Within r²SCAN with HSE06's shift, amorphous Si31Zr24Al23Ti22 oxide (remark: a learned potential made the glass) is found to have a calculated Tauc optical gap of 4.69 eV and an optical constant n at 633 nm of 1.861.

Within r²SCAN with HSE06's shift, melt-quenched amorphous Si$_{0.39}$Zr$_{0.31}$Ta$_{0.3}$O$_{2.15}$ (remark: a learned potential made the glass) is found to have a calculated Tauc optical gap of 5.08 eV and an optical constant n at 633 nm of 1.868.